Within MVS, the (0001) surface of Rh3In4 (space group R-3m) (7.2 Å film) is found to have a theoretical bandgap energy of 0.0 eV. Within rev-vdW-DF2, B<sub>2</sub>PSb(11-20) surface (space group R3m, rhombohedral) (6.9 Å film) (remark: doubtful: it includes the strain energy of another functional's geometry) is found to have a surface energy per unit area of 1.2 J m-2.